First-principles data

According to DFT-r2SCAN, the KTlBiF6(100) surface (P2_1/c, #14) has an ionization energy of 6.71 eV.
According to r2SCAN+rVV10, Mo5O14Cl2 (Cm) has an E_compound − E_competing phases of 28 meV per atom.
At the r2SCANh level, GaTiSbO6 (P4_2nm, #102) shows a net magnetization of 0.00 Bohr magnetons per atom.
At the r2SCAN+rVV10 level, Sc2SnS4 (P2/m, #10) shows a computed bandgap energy of 0.65 eV.
According to r2SCAN+rVV10, AgInZrTe4 (C2/m) has an average volume per atom of 31.3 Å3/atom.
At the DFT-HSE06 level, Ni5Cm4Hf5Ge4As2F10 (R3m) shows a maximum atomic magnetic moment μ_max of 6.51 μB and a saturation magnetization of 0.71 T.
At the DFT-r2SCAN level, GaNbWO6 (Cmmm, #65) shows an average volume per atom of 10.9 Å3/atom.
According to AMSET (on r2SCAN's bands), magnesium indium selenide (I-4, #82) (light: 520, lifetime: 1, gap: HSE06, bands: semilocal) has an electron drift mobility in the PV cell of 168.2 cm²/Vs and a hole mobility in the cell of 15.9 cm²/Vs.
At the DFT-r2SCAN level, Na2HgSn (Cmcm, #63) shows a bulk modulus B of 20 GPa.
According to DFT-r2SCAN, Ni3Pd4Cu (R-3m) has a maximum atomic magnetic moment μ_max of 0.98 μB, a saturation magnetization of 0.38 T, an absolute DOS spin polarization at E_F of 57 % and an energy of the lowest non-ferromagnetic order relative to the ferromagnetic state of 60.9 meV per magnetic atom.
According to DFT-r2SCAN, the V3SnC(100) surface (Pm-3m, #221) has a γ_surf of 1.78 J/m2.
At the DFT-r2SCAN level, the magnesium antimonide(001) surface (P4_2/nmc, #137) shows a γ_surf of 0.57 J/m2.